Simulation summary

Compound	Symmetry	Case	Theory	Remark	E<sub>form</sub> [eV]
Mg<sub>3</sub>Y<sub>3</sub>IrPt<sub>2</sub>	P31m, No. 157	neutral Mg on the Y site (Mg<sub>Y</sub>), 27-atom supercell, elemental reference states	r2SCAN+SOC	doubtful: it includes the strain energy of another functional's geometry	1.05
Ba<sub>4</sub>LaSn<sub>3</sub>O<sub>12</sub>	Im-3m, No. 229	neutral O vacancy (V<sub>O</sub>) (next to 1 Sn), 40-atom supercell, elemental reference states	GGA-PBEsol	-	0.36
Li2InAlSe4	I-42m	neutral Al-on-In antisite, 40-atom cell, from the pure elements	r2SCAN meta-GGA	-	-0.71
Ba<sub>5</sub>InSi<sub>2</sub>	I4/mcm, No. 140	neutral In vacancy (V<sub>In</sub>), 32-atom supercell, elemental reference states	MS1	doubtful: it includes the strain energy of another functional's geometry	1.09
ordered Ge<sub>0.0625</sub>Si<sub>0.9375</sub>	Pmm2, No. 25	neutral Si vacancy (V<sub>Si</sub>) (site 8 of 11), Si-rich environment, 32 atoms per supercell	GGA-PBEsol	-	3.42
Ga2Al5Sb7	I-4m2	neutral Sb vacancy (site 1 of 4), 28-atom cell, from the pure elements	SG4	doubtful: it includes the strain energy of another functional's geometry	2.64
Cd<sub>3</sub>B<sub>2</sub>O<sub>6</sub>	P-1, No. 2	neutral O vacancy (V<sub>O</sub>) (site 2 of 6), 44-atom supercell, elemental reference states	GGA-PBEsol	-	4.62
Ta<sub>8</sub>Pt	I4/mmm, No. 139	neutral Ta vacancy (V<sub>Ta</sub>) (14-fold site), Ta-rich environment, 27 atoms per supercell	r2SCAN meta-GGA	-	3.18
RbTbCdTe<sub>3</sub>	Cmcm, No. 63	neutral Te vacancy (V<sub>Te</sub>) (4-fold site), 36-atom supercell, elemental reference states	GGA-PBEsol	not the ground state	2.26
TiNbAlN	P-6m2	neutral Nb-on-Al antisite (next to 6 Al and 6 Ti), 32-atom cell, from the pure elements	HSE06 hybrid DFT	doubtful: it includes the strain energy of another functional's geometry	0.81
La<sub>2</sub>Au<sub>3</sub>Al<sub>4</sub>Ge	P-4m2, No. 115	neutral native La interstitial (La<sub>i</sub>), 30-atom supercell, elemental reference states	optB88-vdW	doubtful: it includes the strain energy of another functional's geometry	4.31
AgCuF<sub>6</sub>	P312, No. 149	neutral F vacancy (V<sub>F</sub>), 24-atom supercell, elemental reference states	SevenNet-0 (machine-learned potential)	-	0.70
Ga8As3Sb5	Pm	neutral Ga vacancy (site 5 of 8), 32-atom cell, from the pure elements	MACE-MPA-0 (machine-learned potential)	-	1.15
LiAl5O8	P4332	neutral O interstitial, 56-atom cell, from the pure elements	MACE-MPA-0 (machine-learned potential)	-	2.64
RuPtO<sub>4</sub>	P2<sub>1</sub>/c, No. 14	neutral O vacancy (V<sub>O</sub>) (next to 2 Pt and 1 Ru), 24-atom supercell, elemental reference states	MACE-MPA-0 (machine-learned potential)	-	2.55
CdIn<sub>2</sub>GeO<sub>6</sub>	R3, No. 146	neutral Ne at an interstitial site (Ne<sub>i</sub>), 40-atom supercell, elemental reference states	SevenNet-l3i5 (machine-learned potential)	-	0.99